RbBa<sub>2</sub>Pt<sub>8</sub> [Cm]; r2SCAN; enthalpy of formation -0.57 eV/atom
Bi2CuHf4S11Cl [P21/m]; PBEsol; enthalpy of formation -1.14 eV/atom
KHg<sub>2</sub>GaS<sub>4</sub> [I222]; r²SCAN+rVV10; shear modulus G 14 GPa; E-modulus 37 GPa
Mo3GaSi5 [C2], (001) surface; RPBE; E<sub>ads</sub>(O) from RPBE -0.66 eV; E<sub>ads</sub>(C) from RPBE 1.76 eV; DFT-RPBE ΔΔE_ads(C − O) 2.42 eV
Sc5Te4Se4 [P1]; r²SCAN+rVV10; enthalpy of formation -1.59 eV/atom
Ba2BiInSeS4 [Cmc21]; r²SCAN+rVV10; shear modulus G 24 GPa; E-modulus 61 GPa
Li<sub>3</sub>AlSb<sub>2</sub>(102) slab [I-42d]; r2SCAN; surface energy γ 0.51 J/m²
SLAO [Cmcm]; r2SCAN; computed VBM–CBM gap 3.57 eV
BaAgAsS3 [P213]; r2SCAN; shear modulus G 6 GPa; E-modulus 15 GPa
Pb2Bi2O4Se [I4/mmm]; r²SCAN+rVV10; density 9.45 g/cm³; formation energy with respect to competing phases 4 meV atom⁻¹; cohesive energy 4.00 eV/atom
LiBa4Ta3N8 [P21/c], (001) surface; r2SCAN; surface energy γ 0.79 J/m²
ScGa(BO<sub>3</sub>)<sub>2</sub> [R-3]; r2SCAN; degree of elongation of the equilibrium particle shape 1; equilibrium crystal shape (ECS) flatness 1.33; largest {hkl} Wulff area fraction 74 %; area-weighted mean surface energy from the Wulff construction 1.00 J/m²; ΔE<sub>f</sub> (5 nm particle) -2.730 eV/atom; equilibrium crystal shape (ECS) sphericity Ψ 0.89
Zr<sub>3</sub>O [P6<sub>3</sub>/mcm]; r2SCAN; bulk modulus B<sub>0</sub> 133 GPa
triiron silicide [P6<sub>3</sub>/mmc]; r2SCAN; density 7.09 g/cm³; formation energy with respect to competing phases 60 meV atom⁻¹; cohesive energy 4.82 eV/atom; density of states at the Fermi energy 0.56 per eV per atom; vs experimental value: Fe3Si (Fm-3m): density 7.181 g/cm³ (X-ray)
CoNi<sub>8</sub>Cu<sub>6</sub>(0001) slab [P-3m1]; RPBE (remark: on (0001), next to Cu); E<sub>a</sub>(H<sub>2</sub>(g) dissociative adsorption, RPBE) 0.79 eV; RPBE energy of the H<sub>2</sub> dissociation transition state relative to the gas-phase molecule and clean surface 0.79 eV; DFT-RPBE energy of side-by-side H<sub>2</sub> dissociation products 0.18 eV
Na17Li3H2(CH3)2(CN2)8 [P1]; a learned potential, harmonic, on a structure that the potential relaxed and DFT didn't; frequency of the softest zone-centre optic mode with a machine-learning interatomic potential (negative when imaginary) 60 1/cm; maximum phonon frequency at Γ from a machine-learned interatomic potential (no NAC) 3118 1/cm; lowest vibrational wavenumber among modes that double the unit cell (machine-learned force field, negative when imaginary) 34 1/cm; largest imaginary phonon frequency from a machine-learning potential (given as negative, 0 if none) 0 1/cm; upper limit of the phonon spectrum predicted by an ML potential 3118 1/cm; MLIP-predicted mean phonon wavenumber 575 1/cm
Mn<sub>2</sub>GeSi<sub>4</sub>O<sub>12</sub> [P1]; r²SCAN+U+rVV10; net magnetic moment μ 0.00 μB per atom
Y<sub>3</sub>Sc<sub>7</sub>O<sub>14</sub>(100) slab [Amm2]; r2SCAN; work function Φ 3.46 eV
Zr4Si4As2SeS [P4/nmm]; r2SCAN; bulk modulus B<sub>0</sub> 113 GPa
Hf<sub>10</sub>C<sub>6</sub>As<sub>5</sub>(102) slab [P2/m]; r2SCAN; surface energy γ 1.45 J/m²
Sr<sub>6</sub>Zn<sub>3</sub>In<sub>2</sub>Sn<sub>2</sub>Se<sub>16</sub> [I2<sub>1</sub>3]; r²SCAN+rVV10; enthalpy of formation -1.34 eV/atom
LiMnSe<sub>2</sub> [I-42d]; the study of a magnetic slab (r²SCAN); surface enhancement of the magnetic moment of the most magnetic element 0.18 μB
perovskite gadolinium nickelate [Pnma]; r2SCAN; bulk modulus B<sub>0</sub> 191 GPa
SrZr<sub>2</sub>N<sub>3</sub> [P6<sub>3</sub>/mmc]; r2SCAN; volume 13.8 A^3/atom
Zr<sub>8</sub>Ge<sub>2</sub>C<sub>7</sub> [P-3m1]; r2SCAN; enthalpy of formation -0.88 eV/atom
TlScAl4CSe6 [F-43m]; r²SCAN+rVV10; net magnetic moment μ 0.00 μB per atom
ScZrGe<sub>2</sub> [Amm2]; r²SCAN+rVV10; shear modulus G 70 GPa; E-modulus 175 GPa
LiAg2CuSi2S6 [Pc]; an optimally tuned hybrid with spin-orbit coupling; computed VBM–CBM gap 3.74 eV
Cu<sub>2</sub>Hg<sub>5</sub>Ti<sub>4</sub>Te<sub>6</sub>S<sub>2</sub> [P-3m1]; r2SCAN; enthalpy of formation -0.50 eV/atom
RbCuZrS3 [Cmcm]; r2SCAN; density 4.09 g/cm³; formation energy with respect to competing phases -109 meV atom⁻¹; cohesive energy 4.69 eV/atom
Sb<sub>2</sub>O(SO<sub>4</sub>)(TeO<sub>3</sub>) [P-1]; G0W0 from r²SCAN; computed E<sub>g</sub>,dir − E<sub>g</sub> (G0W0, no excitonic effects) 0.22 eV
AuRh<sub>15</sub>(BO<sub>3</sub>)<sub>16</sub> [P-1]; B3LYP; computed VBM–CBM gap 1.96 eV